DFT results

HSE06@PBE predicts that GaAlAs2 (Cm) has a calculated energy band gap of 1.67 eV.
GGA-PBEsol predicts that Ge7Si (Pmn21) has an isotropic shear modulus μ (Hill approximation) of 47.95 GPa, a VRH Young's modulus of 117.3 GPa, a Poisson's ratio νH in the Hill approximation of 0.223, a Vickers hardness (empirical model) of 7.241 GPa, an aggregate compressional wave velocity VP of 5.200 km/s and a transverse acoustic velocity vT in polycrystalline form of 3.104 km/s.